{"formula": "Ba-Sr-Pd-Ag compound BaSrPdAg", "sg": "F-43m, no. 216", "xc": "r2SCAN", "density of states within about 0.2 eV of the Fermi level [states/eV per atom]": 0.560, "mean Fermi velocity [10⁵ m/s]": 5.431, "Drude plasma energy (mean over directions) [eV]": 4.139, "resistivity times mean free path, ρλ (mean over directions) [10⁻¹⁶ Ω m²]": 17.68}
{"formula": "Ba-Pt-Cu compound BaPtCu", "sg": "P-6m2, no. 187", "xc": "HSEsol+SOC", "density of states within about 0.2 eV of the Fermi level [states/eV per atom]": 0.301, "mean Fermi velocity [10⁵ m/s]": 7.774}
{"formula": "Ti-Nb compound TiNb3", "sg": "P4/mmm, no. 123", "xc": "r2SCAN", "density of states within about 0.2 eV of the Fermi level [states/eV per atom]": 1.611, "mean Fermi velocity [10⁵ m/s]": 4.081, "shear modulus (Hill average) [GPa]": 33.15, "Young's modulus (Hill average) [GPa]": 93.00, "elastic constant C11 [GPa]": 201.8, "elastic constant C12 [GPa]": 144.8, "experiment": "Ti0.25Nb0.75 (alloy, Im-3m): Young's modulus = 104 GPa (298 K, dynamic impact)"}
{"formula": "Mo", "sg": "Fddd", "xc": "LDA (VWN)", "density of states within about 0.2 eV of the Fermi level [states/eV per atom]": 0.752, "mean Fermi velocity [10⁵ m/s]": 5.082}
{"formula": "1T-VSe2", "sg": "P-3m1", "case": "-1.6% biaxial strain in the (0001) plane", "xc": "LDA", "density of states within about 0.2 eV of the Fermi level [states/eV per atom]": 0.818, "mean Fermi velocity [10⁵ m/s]": 2.909, "largest spin moment on one atom [μB]": 0.000}
{"formula": "Al-Y-Ga compound AlY4Ga3", "sg": "P4/mmm, no. 123", "xc": "MGGAC", "density of states within about 0.2 eV of the Fermi level [states/eV per atom]": 0.324}
{"formula": "Ca-Pd-Pt-Ga compound CaPdPtGa2", "sg": "I-4m2, no. 119", "case": "lattice parameters set to CaPdCuGa2 values", "xc": "PBEsol", "density of states within about 0.2 eV of the Fermi level [states/eV per atom]": 0.508, "Drude plasma energy (mean over directions) [eV]": 4.997, "Drude plasma energy (in the basal plane) [eV]": 4.973, "Drude plasma energy (along c) [eV]": 5.043, "resistivity times mean free path, ρλ (mean over directions) [10⁻¹⁶ Ω m²]": 12.34, "resistivity times mean free path, ρλ (in the basal plane) [10⁻¹⁶ Ω m²]": 11.32}
{"formula": "Mn-Os compound Mn5Os", "sg": "Cmmm, no. 65", "xc": "LDA", "remark": "doubtful: the run may have ended in a false, metastable or unconverged electronic or spin state", "density of states within about 0.2 eV of the Fermi level [states/eV per atom]": 1.569, "largest spin moment on one atom [μB]": 0.011}